{"compound": "Sc2YInO6", "space_group": "R3", "method": "GGA-PBE", "remark": "doubtful: it includes the strain energy of another functional's geometry", "formation enthalpy [eV/atom]": -3.00}
{"compound": "MgS2", "space_group": "R-3m", "system": "(11-20) surface, 4.0 Å film", "method": "r2SCAN+D4", "remark": "doubtful: it includes the strain energy of another functional's geometry", "specific surface energy [J/m2]": 0.62}
{"compound": "rhombohedral CrBr3", "space_group": "No. 148", "system": "ultrathin sheet, thickness 1 layer", "method": "LDA", "ionisation energy [eV]": 6.42}
{"compound": "GaSb-I", "method": "PET-MAD-S 1.6 (machine-learned potential)", "V/N [A^3/atom]": 28.9}
{"compound": "(1 0 0) tetragonal AgCuSn surface", "space_group": "No. 139", "system": "thickness t = 4.1 Å", "method": "LDA", "density of states N(E) averaged over approximately E_F ± 0.2 eV [states/eV per atom]": 0.514}
{"compound": "trigonal ordered MoSSe0.5Te0.5", "space_group": "No. 156", "system": "(0001) biaxial strain, ε_∥ = -3%", "method": "PBE+D3(BJ)", "unit-cell edge length a [angstrom]": 3.166, "lattice parameter c [angstrom]": 12.72}
{"compound": "rhombohedral BiSbTe3", "space_group": "No. 160", "system": "ultrathin sheet, thickness 1 layer", "method": "PBE+D3(BJ)", "remark": "doubtful", "ionisation energy [eV]": 5.10}
{"compound": "triclinic Ga6AlAs6Sb", "space_group": "No. 1", "system": "point defect Al_Ga[0] (site 1 of 6), 28-atom supercell", "method": "HSE06+D3(BJ)", "calculated largest energy gap near the Fermi level [eV]": 1.295, "calculated energy separation between the highest filled and lowest empty states [eV]": 1.295}
{"compound": "(1 1 1) L12 Ni3Fe surface", "system": "thickness t = 4.1 Å", "method": "vdW-DF-cx", "net spin moment [μB/atom]": 1.20}
{"compound": "NiAs2", "system": "film with its surfaces parallel to the (111) planes, thickness ~10 Å, P replacing the outermost As atoms", "method": "LDA", "workfunction [eV]": 5.19}
{"compound": "matlockite-type YOCl", "system": "point defect H_i[0], 24-atom supercell", "method": "GGA-PBE", "greatest distance moved by any host atom [angstrom]": 0.281}
{"compound": "cubic SrCl2", "system": "point defect S_Cl, substituted fraction x = 1/16", "method": "r²SCAN", "unit-cell edge length a [angstrom]": 7.002, "mean distance between the dopant and its 4 nearest neighbours [angstrom]": 3.049, "change in cell volume per atom [%]": 0.390}
{"compound": "YIrCoSi2", "space_group": "I-4m2", "system": "neutral H interstitial, 25-atom cell, from the pure elements", "method": "MACE-MPA-0 (machine-learned potential)", "formation energy E_f [eV]": 0.12}
{"compound": "cubic Na3SbSe4", "system": "point defect As_Se, substituted fraction x = 1/16", "method": "PBE+D3(BJ)", "cell spin magnetic moment [μ_B]": 1, "max. atomic spin moment m_s [μ_B]": 0.701}
{"compound": "(11-20) trigonal Pt3NiAl6 surface", "space_group": "No. 156", "system": "thickness t = 8.3 Å", "method": "GGA-PBEsol", "average nearest-neighbor distance ⟨d_NN⟩ [angstrom]": 2.478, "distance between the top and bottom atomic planes of the slab [angstrom]": 6.362, "shortest interatomic contact [angstrom]": 2.388}
{"compound": "HfMoP2", "space_group": "Imm2", "method": "LDA", "density of states N(E) averaged over approximately E_F ± 0.2 eV [states/eV per atom]": 0.209, "mean carrier speed at the Fermi energy [10⁵ m/s]": 2.933}
{"compound": "YScInN3", "space_group": "Imm2", "system": "(010) surface, 7.1 Å film", "method": "GGA-PBE", "average nearest-neighbor distance ⟨d_NN⟩ [angstrom]": 2.297, "distance between the top and bottom atomic planes of the slab [angstrom]": 4.725, "shortest interatomic contact [angstrom]": 2.231}
{"compound": "Ca3Ag3AsP2", "space_group": "P-62m", "method": "AM05", "V/N [A^3/atom]": 19.7}
{"compound": "trigonal ScGaS3", "space_group": "No. 156", "system": "ultrathin sheet, 2-layer", "method": "PET-OMat-S+D3(BJ) (machine-learned potential)", "cleaving energy [J/m2]": 0.52}
{"compound": "trigonal ordered Cd0.5Hg0.5S0.5Se0.5", "space_group": "No. 156", "method": "HSE", "calculated bandgap [eV]": 0.90}
{"compound": "tetragonal MoNiAl4", "space_group": "No. 139", "method": "GGA-PBEsol", "maximum zone-centre phonon frequency ω_max of the modelled cell [1/cm]": 424.3}
{"compound": "rhombohedral K4CdP2", "space_group": "No. 166", "method": "mBJ", "calculated bandgap [eV]": 2.22}
{"compound": "trigonal LiNbO3", "method": "CHGNet 0.3.0 (machine-learned potential)", "bulk modulus K [GPa]": 92, "experiment": "bulk modulus 112 GPa"}
{"compound": "(1 1 1) cubic Mg2OsH6 surface", "space_group": "No. 225", "system": "thickness t = 7.6 Å", "method": "SevenNet-0+D3(BJ) (machine-learned potential)", "specific surface energy [J/m2]": 0.69}